DFT results

GGA-PBEsol predicts that the band of the symmetric N-C stretch of CH3 bonded to N (mixed with the torsion of OH bonded to Si; Si-O stretch of OH bonded to Si; the lower in wavenumber of 2 such; one mode per cell) at the reacting site after the step O-H* + SiMe2(NMe2)2 → O-SiMe(NMe2)2* + CH4 on α-cristobalite SiO2(101) surface with 4.9 single silanol groups per nm² (1.6 nm² per periodic cell) (remark: not checked against measurements; the product may have lower forms) has an IR band intensity per simulation cell (electric field along the surface normal) of 41 km/mol.